a free-standing (001) film of 6 cation layers cut from antipolar orthorhombic (Pbca) HfO2 (indexed on a 10.0 × 5.2 × 5.0 Å cell, at +1.5% biaxial strain, bare) was studied in r2SCAN+rVV10 (remark: not checked against measurements; it may have no barrier to the lower form; only metastable), where its E_surf (mean of both faces, relative to the equally strained crystal) equals 2.20 J m⁻², its energy with respect to strain-free monoclinic bulk (P21/c) equals 661.1 meV per cation, its E_rel with respect to the lowest minimum located for this film equals 67 meV per cation and its absolute vacuum-level difference between the two surfaces equals 0.00 eV.
Within LDA on r2SCAN+rVV10 geometries, a free-standing (001) film of 6 cation layers cut from tetragonal (P42/nmc) Hf0.5Zr0.5O2 (indexed on a 3.6 × 3.6 × 5.2 Å cell, Hf and Zr in alternate planes, at -1.5% biaxial strain, bare) (remark: not checked against measurements; it may have no barrier to the lower form; only metastable) is found to have an E_surf (mean of both faces, relative to the equally strained crystal) of 1.69 J m⁻², an energy with respect to strain-free monoclinic bulk (P21/c) of 519.6 meV per cation and an absolute vacuum-level difference between the two surfaces of 0.00 eV.